Calculated properties

Formula; Case; Method; Remark; Result
calcium- and hafnium-codoped wurtzite AlN, with 8.33% and 8.33% of cation sites occupied, respectively; (0001)-oriented film at +1% biaxial strain, single Al40Ca4Hf4N48 special quasirandom structure, lowest unconstrained polarization-switching path found for 48 formula units; HSE06 on r2SCAN+rVV10 geometries; not checked against measurements; switching barrier 65.7 meV per formula unit
hydroxylated monoclinic ZrO2(-111), with 4.5 bridging OH per nm²; reaction O-H* + TaCl5 → O-TaCl4* + HCl (first ligand exchange), 1.33 nm² cell; r2SCAN+rVV10; "this method missed its lab check on barriers; a more strongly bound state lies off this path; the saddle covers only part of the step"; activation barrier (from the adsorbed state) 0.50 eV